DFT results

Crystal & Symmetry & Case & Functional & Remark & Result \\
\hline
θ-Al2O3 & C2/m & interstitial W, in the lowest form on its migration path & DFT-PBEsol & a rival form or path lies close; the supercell may bias an open shell's anisotropy; not checked against measurements & algebraically smallest eigenvalue of Pij, the elastic dipole tensor, in the +2 charge state with EF at the valence-band edge (positive if the crystal expands) 16.9 eV; intermediate principal double-force moment of the defect (elastic dipole, positive = expansive), charge +2, Fermi level at the top of the valence band 27.0 eV; largest principal value of the elastic dipole tensor in charge state +2 with the Fermi level at the VBM (positive for lattice expansion) 30.8 eV \\
reaction SiN(C(CH3)(NCH3))(CH3)* → Me-amd* + Si* on Sc/Si-terminated ScSi(010) (axes c < a < b) & - & Me-amd: N,N'-dimethylacetamidinate & RPBE//rev-vdW-DF2 & not checked against measurements; the program warned about an electronic state & ΔE_rxn (species adsorbed separately) -1.38 eV \\
MoN & #62 & Si diffusing interstitially, axes b < c < a & optB86b-vdW on r2SCAN geometries & not checked against measurements; the perfect host can distort, which makes this less sure & migration energy along [010] 1.60 eV; migration barrier within the (100) plane 1.68 eV; migration energy for three-dimensional diffusion 2.93 eV; solution energy at the highest saddle point, relative to bulk Si 7.89 eV \\
Zn adatom on free-standing 1L 1H-TaS2 with one V_Ta point defect & - & where it lands, in a periodic sheet of 47 atoms & rev-vdW-DF2 & - & work function of the atom-bearing side 5.83 eV \\
CH3I on the (111) surface of nickel & - & - & RPBE//rev-vdW-DF2 & the same calculation in rev-vdW-DF2 missed its lab check & surface binding energy of the adsorbate, Eb (negative if bound) -0.16 eV; formation energy relative to CH4(g), HI(g) and H2(g) 0.57 eV \\
LuSi & Cmcm & Lu vacancy & r2SCAN + defect scattering theory & not checked against measurements & average residual resistivity per at.% over crystal directions, dilute limit 43.5 μΩ cm per at.%; specific residual resistivity along the a axis (dilute limit) 69.0 μΩ cm per at.%; Δρ0,b/c in the dilute limit 50.3 μΩ cm per at.%; residual resistivity increase per at.% of defects along [001], dilute limit 11.2 μΩ cm per at.% \\
Ru7B3 & #186 & r2SCAN structure & LAK + Boltzmann transport with a constant relaxation time & the same calculation in r2SCAN missed its lab check on Hall coefficients for a constant mean free path & 295 K ordinary Hall coeff. (low field, B along a, − for electrons, + for holes) 4.02 ×10⁻¹⁰ m³/C; ordinary part of the weak-field Hall coefficient at 295 K for H//c (RH < 0 if electron-like) 10.1 ×10⁻¹⁰ m³/C; direction-averaged ordinary low-field Hall coefficient RH at 295 K (negative for electrons) 6.03 ×10⁻¹⁰ m³/C \\
the gas-phase ion-pair formation e⁻ + GeH(NH2)2 → GeH(NH2)⁺ + NH2⁻ + e⁻ & - & - & r2SCAN-D4//ωB97X-D3(BJ) & not checked against measurements & 0 K thermochemical threshold energy 9.97 eV \\
pre-reactive complex of the abstraction InF3 + SiCl3 → InF2 + SiCl3F in the gas phase & - & doublet & r2SCAN-D4//ωB97X-D3(BJ) & not checked against measurements & H_rel (298 K, separated reactants as zero) -43.7 kJ mol⁻¹ \\
wurtzite Al0.67Sc0.33N(0001) capacitor with short-circuited Mo(110) electrodes & - & 8 cation planes thick, ordered alloy with zigzag chains of the rarer cation, bcc Mo strained to fit the film, abrupt single-domain model, with 1 N added for each outermost cation at its top interface, polarized toward the top interface & RPBE on r2SCAN+rVV10 geometries & the same calculation in HSE06 missed its lab check & n-type SBH (polarization away from the interface) 0.98 eV; φBn at the interface where P points from the film into the electrode 1.85 eV; Schottky barrier for holes ΦBp (P away from the contact) 2.09 eV; hole barrier Φh at the interface with positive bound polarization charge 1.22 eV \\
CH3C(CH2)(CH3)NH2 on the (110) surface of molybdenum & - & - & rev-vdW-DF2 & - & net Bader charge of the adsorbate -0.44 e; work-function difference between the surface with and without the adsorbate, one adsorbate per 1.12 nm² -0.94 eV; highest harmonic vibrational frequency of the adsorbate 3371 cm^-1 \\
process HCl + Ge(OH)3(OGe(OH)3) → GeCl(OH)3 + Ge(OH)4 in the aqueous phase & - & undissociated molecules at 1 mol/L in pure water, no explicit solvent & r2SCAN-D4/SMD//B3LYP-D4 & checked against only a few measurements & free-energy change ΔG from reactants to products at 25 °C -35.3 kJ mol⁻¹ \\
H-passivated Si(001)-(2×1) with rebonded SB step edges & - & reaction SnH4(g) + H* → SnH3* + H2(g) (exchange with a surface group; the two bonds swap partners) at a surface Si atom that is rebonded to a step, 4.73 nm² cell & transition-state theory on HSE06-D3(BJ)//r2SCAN+rVV10 & not checked against measurements; a lower path may exist & log10 of the rate constant in s⁻¹ from the adsorbed state at 800 °C 2.1; log10 of the rate constant in s⁻¹ from the adsorbed state at 1000 °C 3.8 \\
the (21-33) twin boundary in hcp Re & - & - & RPBE & not checked against measurements & work of separation 5.16 J m-2 \\
InGaZnO4 (amorphous) & - & O atom (bonded to 1 In, 1 Ga and 1 Zn; 2.27 Å from the defect) at interstitial H (charge +1; as a hydroxyl; nearest metals Zn at 2.2 Å, Ga at 2.3 Å, In at 2.4 Å, In at 2.6 Å and Zn at 2.7 Å) & HSE06 on r2SCAN geometries & such values missed their lab check; a learned potential made the glass & ¹⁷O NMR quadrupolar coupling parameter C_Q 4.57 MHz \\
the gas-phase reaction HfCpCl3 + Si(OCH3)(OSiH3)3 → Hf(OSi(OSiH3)3)CpCl2 + CH3Cl & - & second reactant: a molecular model of a methoxy group; surface modeled: silica & r2SCAN-D4//ωB97X-D3(BJ) & not checked against measurements & singlet TS enthalpy relative to isolated reactants (T = 298 K) 166.4 kJ mol⁻¹ \\